Calculated properties

[DFT (r2SCAN)] Sc₄TiAu₅ (space group P4/mmm): reflectance (450 nm) = 28 %, reflectance (550 nm) = 35 %, reflectance (633 nm) = 50 %, reflectance (650 nm) = 52 %